{"compound": "CsRbNbVN4", "space_group": "F-43m, #216", "method": "HSEsol", "remark": "doubtful: the cell and its end members may not have kept one structure", "energy of mixing from CsRbV2N4 and CsRbNb2N4 in the F-43m structure [meV/atom]": 4.990}